Computed values

AcCuSi3(103) [I4mm] by r2SCAN -> surface energy 0.95 J/m^2
NaMgPtSn(111) [F-43m] by r2SCAN -> surface energy 0.51 J/m^2
HfPt5 [P-62m], (10-10) surface by r2SCAN -> surface energy 2.00 J/m^2
ZrIr5AuAl3(100) [P4/mmm] by r2SCAN -> surface energy 2.48 J/m^2
Sc2Ru(001) [I4/mmm] by PBE -> surface energy 0.80 J/m^2
HfPt2 [I4/mmm], (001) surface by r2SCAN -> surface energy 1.77 J/m^2
W3B(170) [Cmcm] by r2SCAN -> surface energy 3.27 J/m^2
orthorhombic strontium stannate(012) [Pnma] by r2SCAN -> surface energy 1.51 J/m^2
SrSm2S2F4(001) [P-4m2] by r2SCAN -> surface energy 0.61 J/m^2
BaAcAg2 [P21/m], (101) surface by r2SCAN -> surface energy 0.57 J/m^2
ruthenium dioxide(101) [P42/mnm] by PBE -> surface energy 1.22 J/m^2
ThPt(211) [Pm-3m] by PBE -> surface energy 0.83 J/m^2
KAlSbH(0001) [P3m1] by r2SCAN+rVV10 (remark: may be polar) -> surface energy 0.48 J/m^2
CeRu3C [Pm-3m], (111) surface by r2SCAN -> surface energy 2.09 J/m^2
YGeBr2Cl3 [P21/m], (010) surface by r2SCAN+D4 -> surface energy 0.18 J/m^2
CaNiSiH [Pnma], (103) surface, no spin by r2SCAN+rVV10 -> surface energy 1.08 J/m^2
cubic SrTaO3(100) by r2SCAN -> surface energy 1.21 J/m^2
Ca2Ir [I4/mcm], (100) surface by PBE -> surface energy 0.70 J/m^2
Sc3Re(111) [Fm-3m] by PBE (remark: perhaps lowered by a distortion) -> surface energy 0.96 J/m^2
Ba4Pd11Cd2(001) [C2/m] by r2SCAN -> surface energy 0.35 J/m^2
KLiPt3Ga4(001) [P4/mmm], different surface termination by PBE -> surface energy 0.54 J/m^2
NaPaO3(0001) [R-3] by r2SCAN+rVV10 -> surface energy 0.36 J/m^2
ZnSc2Ga2O7(10-10) [P63mc] by r2SCAN -> surface energy 1.24 J/m^2
VMn(110) [Pm-3m] by r2SCAN -> surface energy 2.24 J/m^2
CaHfPd2(001) [P4/mmm] by r2SCAN -> surface energy 0.95 J/m^2
LiMgHf2Si2(110) [P-4m2] by PBE -> surface energy 1.35 J/m^2
rhodium monoboride(11-21) [P-6m2], different surface termination by r2SCAN+rVV10 -> surface energy 2.15 J/m^2
La4NiN [Cmcm], (010) surface, no spin by r2SCAN -> surface energy 0.58 J/m^2
MoH2 [P63mc], (0001) surface by r2SCAN+rVV10 -> surface energy 1.55 J/m^2
Pd4P(021) [Cmmm] by r2SCAN -> surface energy 1.41 J/m^2
La2As(112) [I4/mmm] by PBE -> surface energy 0.73 J/m^2
Li2PtSb [F-43m], (331) surface by r2SCAN -> surface energy 0.73 J/m^2